Computed values

HSE06 (relaxed in HSE06) predicts that N on O's site in amorphous InGaZnO4 of low density (5.24 g/cm³) (at an O site originally bonded to Ga at 1.82 Å, Zn at 1.90 Å, In at 2.11 Å) (remark: a learned potential made the glass; not checked against measurements, and a related check on crystals missed; one site in one model) has a charge-state transition level (+/0) under the CBM of 1.59 eV and a charge-state transition level (+/0) referenced to the VBM of 1.14 eV. DD-PBE0 gives substitutional N at the O site in a-InGaZnO with In:Ga:Zn = 2:1:1 (averaged over sites) (remark: a learned potential made the glass; not checked against measurements, and a related check on crystals missed; a single hole may be bound too weakly) a charge-state transition level (+/0) under the CBM of 1.09 eV, a charge-state transition level (0/-) under the CBM of 1.18 eV, a charge-state transition level (+/0) referenced to the VBM of 2.10 eV and a charge-state transition level (0/-) referenced to the VBM of 2.00 eV. dielectric-dependent range-separated hybrid r²SCAN gives the O adatom defect in free-standing monolayer h-BN (remark: the conduction band edge is a weakly bound state; such values missed their lab check) a charge-state transition level (+/0) under the CBM of 8.08 eV and a charge-state transition level (0/-) under the CBM of 3.42 eV. HSE06 (relaxed in HSE06) gives interstitial O in a non-crystalline In-Ga-Zn mixed oxide (In:Ga:Zn = 1:3:6 by moles of metal) (at a site where it rests at charge 0 as a peroxide ion, with O bonded to Ga at 1.94 Å, Ga at 1.97 Å, Zn at 2.35 Å, and O bonded to Zn at 2.06 Å, Zn at 2.32 Å, Zn at 2.49 Å) (remark: a learned potential made the glass; not checked against measurements, and a related check on crystals missed; the RPA puts such levels lower in energy; one site in one model) a charge-state transition level (0/2-) under the CBM of 1.45 eV. DD-PBE0 predicts that interstitial O in a non-crystalline In-Ga-Zn mixed oxide (In:Ga:Zn = 1:4:1 by moles of metal) (at a site where it rests at charge 0 as a peroxide ion, with O bonded to Ga at 1.84 Å, Zn at 2.04 Å, and O bonded to In at 2.22 Å, Ga at 2.28 Å) (remark: a learned potential made the glass; not checked against measurements, and a related check on crystals missed; a single hole may be bound too weakly; one site in one model; includes a lasting rearrangement of the glass; a lower form of another sort isn't counted) has a charge-state transition level (0/-) under the CBM of 1.42 eV, a charge-state transition level (-/2-) under the CBM of 2.67 eV, a charge-state transition level (0/-) referenced to the VBM of 2.48 eV and a charge-state transition level (-/2-) referenced to the VBM of 1.24 eV. HSE06 (relaxed in HSE06) predicts that interstitial O in a non-crystalline In-Ga-Zn mixed oxide (In:Ga:Zn = 4:1:1 by moles of metal) (at a site where it rests at charge 0 as a peroxide ion, with O bonded to Ga at 1.89 Å, In at 2.26 Å, and O bonded to Zn at 1.98 Å, In at 2.21 Å, Ga at 2.21 Å) (remark: a learned potential made the glass; not checked against measurements, and a related check on crystals missed; one site in one model; includes a lasting rearrangement of the glass) has a charge-state transition level (0/-) under the CBM of 1.18 eV, a charge-state transition level (-/2-) under the CBM of 0.99 eV, a charge-state transition level (0/2-) referenced to the VBM of 1.35 eV, a charge-state transition level (0/-) referenced to the VBM of 1.25 eV and a charge-state transition level (-/2-) referenced to the VBM of 1.44 eV.